[hybrid DFT (HSE06)] Ga vacancy near the pseudomorphic Al0.5Ga0.5N/GaN(0001) interface, 1.6 Å into the Al0.5Ga0.5N from interface 1, the Ga face, (0001), of GaN against Al0.5Ga0.5N, at a site bonded to 4 N (remark: one site in one model; this method missed its lab check): (-1/-2) charge transition level above the VBM of Al0.5Ga0.5N = 2.06 eV, thermodynamic transition level (-1/-2), energy below the conduction band edge of Al0.5Ga0.5N = 2.09 eV, (-2/-3) charge transition level above the VBM of GaN = 2.16 eV, thermodynamic transition level (-2/-3), energy below the conduction band edge of GaN = 1.05 eV, (-2/-3) charge transition level above the VBM of Al0.5Ga0.5N = 2.48 eV, thermodynamic transition level (-2/-3), energy below the conduction band edge of Al0.5Ga0.5N = 1.67 eV